Task: estimate the optB88-vdW//r²SCAN+rVV10 result for the reaction HfCp(NMe2)3 → Hf(C5H5)(NMe2)2* + NMe2* (HfCp(NMe2)3 = (cyclopentadienyl)tris(dimethylamido)hafnium) at a full inhibitor layer of butylphosphonic acid (bound by BuPO3H2 → PC4H10O3* + ½ H2; 5.4 per nm²), less one molecule per cell, on bare (110) face of tungsten (1.48 nm² supercell) (remark: not checked against measurements; a surface atom is drawn up, over an unknown barrier; from a constrained structure, not a true saddle; the inhibitors move aside, over an unknown barrier; the reference layer relaxed to a lower form).
Answer: transition-state energy (relative to the separated reactants) 8.58 eV, activation barrier (from the adsorbed state) 9.38 eV and shift of the transition-state energy by the inhibitor (inhibited less uninhibited surface, each at its best site) 10.82 eV

Task: estimate the optB88-vdW//r²SCAN+rVV10 result for the reaction O-H* + Ru(dmbd)(CO)3 → O-Ru(CO)3(dmbd·H)* (Ru(dmbd)(CO)3 = tricarbonyl(2,3-dimethylbutadiene)ruthenium) at a full inhibitor layer of bis(dimethylamino)dimethylsilane (bound by SiMe2(NMe2)2 + H* → SiC4H12N* + C2H7N; 2.1 per nm²) on amorphous SiO2 with 4.1 OH/nm² (1.45 nm² supercell) (remark: not checked against measurements; one patch of a glass that a learned potential made; the slab has a lower form).
Answer: transition-state energy (relative to the separated reactants) 1.72 eV, activation barrier (from the adsorbed state) 2.74 eV and reaction energy (from the separated reactants to the adsorbed products) 0.26 eV

Task: estimate the optB88-vdW//r²SCAN+rVV10 result for the reaction N-H* + Hf(NMe2)4 → N-Hf(NMe2)3* + HNMe2 (Hf(NMe2)4 = tetrakis(dimethylamido)hafnium) at a full inhibitor layer of methanesulfonic acid (bound by MeSO3H + NH2* → CH3SO3* + NH3; 3.4 per nm²) on amorphous Si3N4 surface with 4.3 NH2 nm⁻² and 4.3 NH nm⁻² (1.16 nm² supercell) (remark: not checked against measurements; its edge-sharing tetrahedra may be unusually reactive; one patch of a glass that a learned potential made; the slab has a lower form).
Answer: transition-state energy (relative to the separated reactants) 1.24 eV, activation barrier (from the adsorbed state) 2.26 eV, shift of the transition-state energy by the inhibitor (inhibited less uninhibited surface, each at its best site) 2.18 eV, reaction energy (from the separated reactants to the adsorbed products) 1.26 eV and reaction energy (from the separated reactants to the separated products) -0.17 eV

Task: estimate the optB88-vdW//r²SCAN+rVV10 result for the reaction Hf(OtBu)4 → Hf(OtBu)3* + OtBu* (Hf(OtBu)4 = tetrakis(tert-butoxo)hafnium) at a full inhibitor layer of (dimethylamino)trimethylsilane (bound by SiMe3(NMe2) → SiC5H14N* + ½ H2; 1.9 per nm²), less one molecule per cell, on bare Ru(0001) (1.57 nm² cell) (remark: not checked against measurements; an unconfirmed saddle).
Answer: transition-state energy (relative to the separated reactants) 0.16 eV, activation barrier (from the adsorbed state) 1.67 eV and shift of the transition-state energy by the inhibitor (inhibited less uninhibited surface, each at its best site) 2.09 eV

Q: What does HSE06-D3(BJ)//r²SCAN+rVV10 give for the reaction [C2H3O2]* + Mo(CO)6 → [C2H3O2]Mo(CO)5* + CO at a full inhibitor layer of acetic acid (bound by AcOH + OH* → C2H3O2* + H2O; 5.4 per nm²), less one molecule per cell, on amorphous Al2O3 with 7.2 OH/nm² (1.11 nm² supercell) (remark: not checked against measurements; one patch of a glass that a learned potential made; the reference layer relaxed to a lower form; the slab has a lower form)?
A: The transition-state energy (relative to the separated reactants) is 0.58 eV, the activation barrier (from the adsorbed state) is 1.32 eV, the reaction energy (from the separated reactants to the adsorbed products) is 0.10 eV and the reaction energy (from the separated reactants to the separated products) is 0.01 eV.

Task: estimate the r²SCAN+rVV10 result for the reaction O-[C4H12NSi]* + HfCp2Cl2 → O-Hf(C5H5)2Cl* + [C4H12NSi]Cl (HfCp2Cl2 = dichlorobis(cyclopentadienyl)hafnium) at a full inhibitor layer of bis(dimethylamino)dimethylsilane (bound by SiMe2(NMe2)2 + H* → SiC4H12N* + C2H7N; 1.7 per nm²), less one molecule per cell, on amorphous HfO2 with 6.7 OH/nm² (1.19 nm² supercell) (remark: not checked against measurements; an unconfirmed saddle; one patch of a glass that a learned potential made).
Answer: transition-state energy (relative to the separated reactants) 1.24 eV and activation barrier (from the adsorbed state) 2.56 eV

Q: What does optB88-vdW//r²SCAN+rVV10 give for the reaction Ru(tmm)(CO)3 → Ru(tmm)(CO)2* + CO* (Ru(tmm)(CO)3 = tricarbonyl(trimethylenemethane)ruthenium) at a full inhibitor layer of butyltrihydroxysilane (bound by Si(nBu)(OH)3 → SiC4H11O3* + ½ H2; 5.6 per nm²), less one molecule per cell, on TiN (100), bare (1.78 nm² supercell) (remark: not checked against measurements; from a constrained structure, not a true saddle)?
A: The transition-state energy (relative to the separated reactants) is 6.39 eV, the activation barrier (from the adsorbed state) is 7.24 eV and the shift of the transition-state energy by the inhibitor (inhibited less uninhibited surface, each at its best site) is 6.96 eV.